First-principles data

quartz (SiO<sub>2</sub>) (space group P3<sub>2</sub>21), boron–phosphorus complex (BSi–PSi), net spin 1 μB at charge -1 and 0 μB at charge -2, in a metastable form at charge -2; r2SCAN (remark: one charge is never the lowest (negative U); the pair isn't bound at some charges; such values missed their lab check); emission width at 0 K (hole capture at charge -2): 0.65 eV
B1 MgO, cobalt dopant on a magnesium site (CoMg), net spin 2 μB at charge +1 and 3 μB at charge 0, in a metastable form at charge +1; DD-r²SCAN (remark: a lower electronic state was found; such values missed their lab check); emission width at 0 K (electron capture at charge +1): 0.84 eV
rutile TiO<sub>2</sub>, technetium dopant on a titanium site (TcTi), net spin 0 μB at charge +3 and 1 μB at charge +2; HISS (remark: depends on the cell's size; such values missed their lab check); emission width at 0 K (electron capture at charge +3): 0.61 eV
β-Ga<sub>2</sub>O<sub>3</sub> (space group C2/m), nitrogen–vacancy complex (NO–VO), on the O site with 3 Ga neighbours at a mean 1.91 Å and the O site with 4 Ga neighbours at a mean 2.01 Å, net spin 1 μB at charge 0 and 0 μB at charge -1, in a metastable form at charge -1; r2SCAN (remark: one charge is never the lowest (negative U); the host also self-traps holes; such values missed their lab check); emission width at 0 K (hole capture at charge -1): 0.49 eV